According to HSE06, the Cu2ZnGeS2Se2(1 1 0) surface (space group No. 31) (10.0 Å film) (remark: doubtful: it includes the strain energy of another functional's geometry) has a surface energy of 0.23 J/m². According to SG4, the Zr2NiGe2(0 1 0) surface (space group No. 12) (7.9 Å film) (remark: doubtful: it includes the strain energy of another functional's geometry) has a surface energy of 2.32 J/m². According to PBEsol, the In6HgTe4(1 1 0) surface (space group No. 2) (12.1 Å film) has a surface energy of 0.29 J/m². At the r2SCAN level, the (100) surface of Y4ScAs5 (space group I4/m) (9.0 Å film) shows a surface energy of 1.02 J/m². At the HSE06 level, the Ta2Ru3Al(1 0 1) surface (space group No. 123) (11.8 Å film) (remark: doubtful: it includes the strain energy of another functional's geometry) shows a surface energy of 2.99 J/m². According to HSE06, the BaRhGe3(1 0 0) surface (space group No. 107) (6.8 Å film) (remark: doubtful: it includes the strain energy of another functional's geometry) has a surface energy of 0.83 J/m². At the EAM (force field) level, the CoNi2Cu5(11-20) surface (space group No. 160) (3.7 Å film) shows a surface energy of 1.90 J/m². According to BEEF-vdW, the (110) surface of GeTe2 (space group I-42d) (12.4 Å film) (remark: doubtful: it includes the strain energy of another functional's geometry) has a surface energy of 0.34 J/m². According to PBEsol, the Co2Pd3Ni2(11-20) surface (space group No. 160) (6.5 Å film) has a surface energy of 2.08 J/m². According to r2SCAN, the TiRuCoAl(1 1 0) surface (space group No. 216) (6.3 Å film) has a surface energy of 2.75 J/m². According to r2SCAN, the BaPtZn3(0 1 0) surface (space group No. 36) (6.0 Å film) has a surface energy of 0.62 J/m². At the r2SCAN level, the BaMgIn3(1 0 0) surface (space group No. 119) (4.8 Å film) shows a surface energy of 0.69 J/m². At the MACE-MPA-0 (machine-learned potential) level, the CuBiO2(0 1 0) surface (space group No. 12) (9.0 Å film) shows a surface energy of 0.25 J/m². At the HISS level, the La2Rh2Zn(0 0 1) surface (space group No. 15) (7.7 Å film) (remark: doubtful: it includes the strain energy of another functional's geometry) shows a surface energy of 1.24 J/m². At the MS-B86bl level, the B11 TiAu(1 0 0) surface (5.0 Å film) (remark: doubtful: it includes the strain energy of another functional's geometry) shows a surface energy of 2.00 J/m². At the r2SCAN level, the HgGa2Po4(1 0 1) surface (space group No. 121) (5.5 Å film) shows a surface energy of 0.33 J/m². At the HSE06 level, the ordered Cd0.75Zn0.25Te(1 1 0) surface (space group No. 26) (8.6 Å film) shows a surface energy of 0.32 J/m². According to r2SCAN+D3(BJ)-ATM, the Cs2IrClBr5(1 0 0) surface (space group No. 107) (14.7 Å film) (remark: doubtful: it includes the strain energy of another functional's geometry) has a surface energy of 0.18 J/m². According to EAM (force field), the CoNi2Cu(11-20) surface (space group No. 166) (3.7 Å film) has a surface energy of 2.04 J/m². According to MEAM (force field), the Pt7Cu5(0 1 0) surface (space group No. 12) (12.1 Å film) has a surface energy of 2.12 J/m². At the PBEsol level, the (10-10) surface of Y3Ni2AuIn3 (space group P-62m) (13.0 Å film) shows a surface energy of 1.47 J/m². According to r2SCAN, the calcium metagermanate(11-20) surface (space group No. 148) (7.7 Å film) has a surface energy of 0.93 J/m². According to HSEsol, the Sr2NiGe(11-20) surface (space group No. 160) (8.4 Å film) (remark: doubtful: it includes the strain energy of another functional's geometry) has a surface energy of 0.72 J/m². According to PBEsol, the (11-20) surface of BaAuGa2 (space group R-3m) (4.4 Å film) has a surface energy of 0.81 J/m². At the HSE06 level, the (11-20) surface of Ti4SiC2Sb (space group P-6m2) (7.8 Å film) (remark: doubtful: it includes the strain energy of another functional's geometry) shows a surface energy of 1.96 J/m². According to HSE06, the Rh3NiAl6(11-20) surface (space group No. 156) (8.2 Å film) (remark: doubtful: it includes the strain energy of another functional's geometry) has a surface energy of 1.71 J/m². At the PBEsol level, the (010) surface of MnIr5 (space group Cmmm) (17.0 Å film) shows a surface energy of 3.16 J/m². At the PET-OMat-S (machine-learned potential) level, the EuFCl(1 0 0) surface (space group No. 129) (10.1 Å film) shows a surface energy of 0.39 J/m². According to EAM (force field), the TaMo2(1 1 0) surface (space group No. 123) (9.0 Å film) has a surface energy of 2.15 J/m². According to PBEsol, the Ru2Rh2NiAl5(1 1 0) surface (space group No. 99) (8.4 Å film) has a surface energy of 2.30 J/m². According to HISS, the HfZr4C4N(1 1 0) surface (space group No. 139) (9.3 Å film) (remark: doubtful: it includes the strain energy of another functional's geometry) has a surface energy of 1.75 J/m². According to PET-MAD-S 1.6 (machine-learned potential), the (010) surface of MgCd2STe2 (space group Cm) (8.8 Å film) has a surface energy of 0.33 J/m².